Hf2Sn2S7Se (Cm); r2SCAN; mean atomic volume 23.9 Å³ per atom
TaSiCSn (Pmm2), at 5 GPa; r2SCAN; mean atomic volume 16.3 Å³ per atom